First-principles data

## ternary skutterudite Ge3Ir2S3, oxygen incorporated on the sulfur sublattice (OS), 18f position, fractional coordinates 0.03, 0.19, 0.83, synthesis conditions most favouring the defect
r2SCAN with HSE06 band edges results
formation energy with Fermi level at valence band top (charge 0): 1.40 eV
formation energy with Fermi level at valence band top (charge -1): 2.65 eV
formation energy with Fermi level at valence band top (charge -2): 4.05 eV

## Cu2HgSiTe3Se (space group Cm), tellurium on the selenium site (TeSe), in the growth environment that most promotes this defect
r2SCAN+rVV10 with HSE06 band edges results
formation energy with Fermi level at valence band top (charge 0): -0.03 eV

## SbSe2 (space group C2/m), phosphorus incorporated on the selenium sublattice (PSe), 4i site, fractional coordinates 0.39, 0, 0.93, growth regime where this defect forms most readily
r2SCAN+rVV10 with HSE06 band edges results
formation energy with Fermi level at valence band top (charge -1): 1.70 eV

## BaV8O21 (space group P-1), interstitial vanadium, in the growth environment that most promotes this defect
r2SCAN with HSE06 band edges results
remark: further charges may be stable
formation energy with Fermi level at valence band top (charge +5): -8.21 eV
formation energy with Fermi level at valence band top (charge +4): -6.33 eV

## oxovanadium(V) phosphate (space group P4/n), vacant oxygen site (Va_O), growth environment most conducive to this defect, lattice site 2c (0.25, 0.25, 0.75)
r2SCAN+rVV10 with HSE06 band edges results
remark: further charges may be stable
formation energy with Fermi level at valence band top (charge +2): -3.12 eV
formation energy with Fermi level at valence band top (charge +1): -1.74 eV

## FeSi-type RuGe, silicon incorporated on the germanium sublattice (SiGe), in the growth environment that most promotes this defect
r2SCAN with HSE06 band edges results
formation energy with Fermi level at valence band top (charge 0): 0.11 eV

## inverse spinel magnesium gallium oxide (space group Imma), aluminum incorporated on the magnesium sublattice (AlMg), in the growth environment that most promotes this defect
r2SCAN with HSE06 band edges results
formation energy with Fermi level at valence band top (charge +1): -3.76 eV
formation energy with Fermi level at valence band top (charge 0): 0.75 eV

## rock-salt SrSe (space group Fm-3m), La on Sr's site, in the growth that favours it most
r2SCAN+rVV10 with HSE06 band edges results
remark: further charges may be stable
formation energy with Fermi level at valence band top (charge +1): -2.36 eV
formation energy with Fermi level at valence band top (charge 0): 0.66 eV